With MACE-MPA-0+D3(BJ) (machine-learned potential), we obtain for K3Na2Cl5 (potassium sodium chloride) (space group Immm) a formation enthalpy of -2.1 eV atom⁻¹.
With PBE, we obtain for HfZr2TiN4 (space group Cmmm) a formation enthalpy of -1.7 eV atom⁻¹.
Calculations on InAlGa2O6 (indium aluminum gallium oxide) (space group R3) with PBEsol yield a formation enthalpy of -2.1 eV atom⁻¹.
Calculations on Sc2TaNbO8 (scandium tantalum niobium oxide) (space group Immm) with revPBE (remark: doubtful: it includes the strain energy of another functional's geometry) yield a formation enthalpy of -3.0 eV atom⁻¹.